As4 Hf2 Ni2 Pd2 Ti1 (Pm); r²SCAN; elastic constant (C11) 205 GPa; elastic constant (C12) 106 GPa; elastic constant (C13) 91.2 GPa; elastic constant (C22) 221 GPa; elastic constant (C23) 110 GPa; elastic constant (C33) 255 GPa
BaAu4In2 (I4/mmm); r²SCAN; elastic constant (C11) 124 GPa; elastic constant (C12) 58.6 GPa; elastic constant (C13) 47.2 GPa; elastic constant (C33) 113 GPa; elastic constant (C44) 10.9 GPa; elastic constant (C66) 14.5 GPa
Ca2 O1 Sb2 Sr2 (I4/mmm); r²SCAN+rVV10; elastic constant (C11) 103 GPa; elastic constant (C12) 32.1 GPa; elastic constant (C13) 24.2 GPa; elastic constant (C33) 93.9 GPa; elastic constant (C44) 29.5 GPa; elastic constant (C66) 52.7 GPa
Au2 La5 Zn1 (I4/mcm); r²SCAN; elastic constant (C11) 65.5 GPa; elastic constant (C12) 39.4 GPa; elastic constant (C13) 32.3 GPa; elastic constant (C33) 38.7 GPa; elastic constant (C44) 19.6 GPa; elastic constant (C66) 16.2 GPa
O3 V2 (P-1); r²SCAN+U; elastic constant (C11) 285 GPa; elastic constant (C12) 121 GPa; elastic constant (C13) 141 GPa; elastic constant (C22) 317 GPa; elastic constant (C23) 154 GPa; elastic constant (C33) 316 GPa
Ca1 In4 Sn1 (Cmcm); r²SCAN; elastic constant (C11) 71.0 GPa; elastic constant (C12) 30.9 GPa; elastic constant (C13) 31.1 GPa; elastic constant (C22) 66.1 GPa; elastic constant (C23) 32.1 GPa; elastic constant (C33) 58.7 GPa
In1 Mg1 Zr4 (Cmmm); r²SCAN; elastic constant (C44) 62.8 GPa; elastic constant (C55) 54.7 GPa; elastic constant (C66) 61.4 GPa
Ca1 F5 Ti1 (C2/c); r²SCAN+U; elastic constant (C46) -9.3 GPa
SrCu2GaS4 (I-42m); r²SCAN; elastic constant (C11) 128 GPa; elastic constant (C12) 73.5 GPa; elastic constant (C13) 43.4 GPa; elastic constant (C33) 69.3 GPa; elastic constant (C44) 29.0 GPa; elastic constant (C66) 33.8 GPa
In7 Mg2 Sr3 (R-3m); r²SCAN; elastic constant (C11) 69.4 GPa; elastic constant (C12) 24.4 GPa; elastic constant (C13) 25.7 GPa; elastic constant (C33) 75.3 GPa; elastic constant (C44) 21.1 GPa; elastic constant (C14) -1.1 GPa
Ba1 Bi1 In1 (P3m1); r²SCAN+rVV10; elastic constant (C11) 60.6 GPa; elastic constant (C12) 21.7 GPa; elastic constant (C13) 24.3 GPa; elastic constant (C33) 36.0 GPa; elastic constant (C44) 26.3 GPa; elastic constant (C14) -15.5 GPa
Ba1 C4 O4 (I4/mcm); r²SCAN; elastic constant (C11) 61.5 GPa; elastic constant (C12) 41.1 GPa; elastic constant (C13) 48.0 GPa; elastic constant (C33) 104 GPa; elastic constant (C44) 25.1 GPa; elastic constant (C66) 24.3 GPa
N6 Sc1 Y2 Zr3 (C2/m); r²SCAN; elastic constant (C11) 432 GPa; elastic constant (C12) 111 GPa; elastic constant (C13) 121 GPa; elastic constant (C22) 430 GPa; elastic constant (C23) 122 GPa; elastic constant (C33) 419 GPa
Cu1 P1 S3 (C2/m); r²SCAN (remark: elastically unstable); elastic constant (C11) 52.2 GPa; elastic constant (C12) 19.4 GPa; elastic constant (C13) 11.1 GPa; elastic constant (C22) 48.1 GPa; elastic constant (C23) 5.8 GPa; elastic constant (C33) 24.3 GPa
Ga2 La1 Mg1 Rh2 (P-3m1); r²SCAN; elastic constant (C11) 190 GPa; elastic constant (C12) 79.4 GPa; elastic constant (C13) 64.2 GPa; elastic constant (C33) 135 GPa; elastic constant (C44) 44.0 GPa; elastic constant (C14) 21.6 GPa
Al2 B28 Sc1 (P1); r²SCAN; elastic constant (C24) -40.4 GPa; elastic constant (C25) -11.1 GPa; elastic constant (C26) 18.6 GPa; elastic constant (C34) -21.3 GPa; elastic constant (C35) 24.5 GPa; elastic constant (C36) 2.6 GPa
NaFeF4 (P21/c); r²SCAN+U (remark: elastically unstable); elastic constant (C11) 57.2 GPa; elastic constant (C12) 27.7 GPa; elastic constant (C13) 22.4 GPa; elastic constant (C22) 89.3 GPa; elastic constant (C23) 20.6 GPa; elastic constant (C33) 120 GPa
B8 Fe3 Nb7 (P6/mmm); r²SCAN; elastic constant (C11) 458 GPa; elastic constant (C12) 127 GPa; elastic constant (C13) 172 GPa; elastic constant (C33) 455 GPa; elastic constant (C44) 234 GPa
In7 Y1 (Fm-3m); r²SCAN; elastic constant (C11) 68.1 GPa; elastic constant (C12) 40.8 GPa; elastic constant (C44) 13.8 GPa
Na1 O3 U1 (Pnma); r²SCAN+U; elastic constant (C44) 44.2 GPa; elastic constant (C55) 87.3 GPa; elastic constant (C66) 46.0 GPa
As1 Bi1 Mg1 O5 (P-1); r²SCAN; elastic constant (C24) 5.8 GPa; elastic constant (C25) 5.4 GPa; elastic constant (C26) 4.1 GPa; elastic constant (C34) 7.3 GPa; elastic constant (C35) -12.4 GPa; elastic constant (C36) 15.0 GPa
Al3 Au2 Sr1 (C2/m); r²SCAN; elastic constant (C44) 49.1 GPa; elastic constant (C55) 34.8 GPa; elastic constant (C66) 43.6 GPa; elastic constant (C15) -1.1 GPa; elastic constant (C25) 3.3 GPa; elastic constant (C35) -5.7 GPa
Ga2 Mg6 Zn1 (C2/m); r²SCAN; elastic constant (C11) 60.1 GPa; elastic constant (C12) 41.8 GPa; elastic constant (C13) 39.2 GPa; elastic constant (C22) 75.5 GPa; elastic constant (C23) 25.2 GPa; elastic constant (C33) 81.9 GPa
O24 P6 Sn1 Ta3 (R3); r²SCAN; elastic constant (C15) 1.1 GPa